A (11-20)-oriented surface of rhombohedral Hf2TiVN4 (R-3m) (t_film = 4.6 Å) was studied in PBEsol, where its mean density of states in a window of roughly ±0.2 eV centred on EF equals 0.619 states/eV per atom.

Within SevenNet-0+D3(BJ) (machine-learned potential), monoclinic Ti2TeSe6 (C2/m) (remark: without LO-TO splitting) is found to have a highest phonon wavenumber at q = 0 (without LO–TO splitting) of 275 cm⁻¹.